Simulation summary

When Mg3Ti9O20 (Cm) is calculated with r²SCAN, the elongation of the equilibrium crystal shape is 1.1, the flatness of the Wulff polyhedron is 1.05, the Wulff area fraction of the main facet family is 48 %, the average surface energy γ_avg of the Wulff particle is 0.937 J/m^2, the energy of formation of a 5 nm nanocrystal is -3.178 eV/atom and the equilibrium morphology sphericity is 0.87.
We ran r²SCAN on Sc5ZrN4 (C2/m) and found that its elongation of the equilibrium crystal shape is 1.01, its flatness of the Wulff polyhedron is 1.094, its Wulff area fraction of the main facet family is 62 %, its average surface energy γ_avg of the Wulff particle is 1.32 J/m^2, its energy of formation of a 5 nm nanocrystal is -1.534 eV/atom and its equilibrium morphology sphericity is 0.82.
When TaW7 (P4/mmm) is calculated with r²SCAN, the elongation of the equilibrium crystal shape is 1.01, the flatness of the Wulff polyhedron is 1, the average surface energy γ_avg of the Wulff particle is 3.618 J/m^2, the energy of formation of a 5 nm nanocrystal is 0.400 eV/atom and the equilibrium morphology sphericity is 0.96.
We ran r2SCAN+rVV10 on Li2S4SiSn (I-42m) and found that its elongation of the equilibrium crystal shape is 1, its flatness of the Wulff polyhedron is 1.04, its average surface energy γ_avg of the Wulff particle is 0.428 J/m^2 and its energy of formation of a 5 nm nanocrystal is -0.947 eV/atom.
We ran r²SCAN on GeS5Sc5 (C2/m) and found that its elongation of the equilibrium crystal shape is 1.02, its flatness of the Wulff polyhedron is 1.1, its Wulff area fraction of the main facet family is 36 %, its average surface energy γ_avg of the Wulff particle is 0.672 J/m^2, its energy of formation of a 5 nm nanocrystal is -1.855 eV/atom and its equilibrium morphology sphericity is 0.82.
When Hf3N (R-3c) is calculated with r²SCAN, the elongation of the equilibrium crystal shape is 1.09, the flatness of the Wulff polyhedron is 1, the average surface energy γ_avg of the Wulff particle is 2.16 J/m^2, the energy of formation of a 5 nm nanocrystal is -0.735 eV/atom and the equilibrium morphology sphericity is 0.96.
When BaZrTeO6 (P-31c) is calculated with r2SCAN+rVV10, the elongation of the equilibrium crystal shape is 1, the flatness of the Wulff polyhedron is 1.36, the Wulff area fraction of the main facet family is 70 %, the average surface energy γ_avg of the Wulff particle is 0.94 J/m^2, the energy of formation of a 5 nm nanocrystal is -2.458 eV/atom and the equilibrium morphology sphericity is 0.916.
We ran r²SCAN on Sr2GdRuO6 (P21/c) and found that its elongation of the equilibrium crystal shape is 1, its flatness of the Wulff polyhedron is 1.029, its Wulff area fraction of the main facet family is 24 %, its average surface energy γ_avg of the Wulff particle is 1.19 J/m^2, its energy of formation of a 5 nm nanocrystal is -2.552 eV/atom and its equilibrium morphology sphericity is 0.93.
We ran r²SCAN on Ruddlesden-Popper Cr2O7Sr3 (I4/mmm) (remark: with most of the surface rearranged) and found that its elongation of the equilibrium crystal shape is 1, its flatness of the Wulff polyhedron is 1.09, its Wulff area fraction of the main facet family is 39 %, its average surface energy γ_avg of the Wulff particle is 0.79 J/m^2, its energy of formation of a 5 nm nanocrystal is -2.674 eV/atom and its equilibrium morphology sphericity is 0.89.
We ran r2SCAN+rVV10 on Ba2Nb2TeO10 (Pbca) and found that its elongation of the equilibrium crystal shape is 1.04, its flatness of the Wulff polyhedron is 1.517, its Wulff area fraction of the main facet family is 21 %, its average surface energy γ_avg of the Wulff particle is 1.05 J/m^2, its energy of formation of a 5 nm nanocrystal is -2.613 eV/atom and its equilibrium morphology sphericity is 0.93.
We ran r²SCAN on Fe8Al3 (R-3m) and found that its elongation of the equilibrium crystal shape is 1, its flatness of the Wulff polyhedron is 1, its average surface energy γ_avg of the Wulff particle is 2.20 J/m^2, its energy of formation of a 5 nm nanocrystal is 0.035 eV/atom and its equilibrium morphology sphericity is 0.96.
We ran r2SCAN+rVV10 on AuGa3Na (I4mm) and found that its elongation of the equilibrium crystal shape is 1.16, its flatness of the Wulff polyhedron is 1, its Wulff area fraction of the main facet family is 42 %, its average surface energy γ_avg of the Wulff particle is 0.82 J/m^2, its energy of formation of a 5 nm nanocrystal is -0.104 eV/atom and its equilibrium morphology sphericity is 0.96.